At the r2SCAN level, InSnI4 (space group P1) shows a net magnetization of 0.00 Bohr magnetons per atom.

According to r²SCAN+rVV10, AcSiSe3 (space group P21/c) has a rigidity modulus of 21 GPa and a Young's modulus E of 54 GPa.

According to r2SCAN, RbUO3 (space group Pm-3m) has a compression modulus of 145 GPa.

At the r²SCAN+rVV10 level, V2Ga5 (space group P4/mbm) shows a net magnetization of 0.00 Bohr magnetons per atom.

According to r2SCAN, Sc16Ge11Bi (space group P-4) has a rigidity modulus of 51 GPa and a Young's modulus E of 128 GPa.

At the r2SCAN level, Sr7LaMnNb15O48 (space group P1) (remark: the magnetic order is undecided) shows a net magnetization of 0.04 Bohr magnetons per atom.

According to r2SCAN, In3N (space group Imm2) has a ΔEf of 0.14 eV atom⁻¹.

At the r2SCAN level, Mg7Ta6O15 (space group Pm-3n) shows a mass density of 8.08 g/cm³ and a cohesive energy per atom of 6.26 eV atom⁻¹.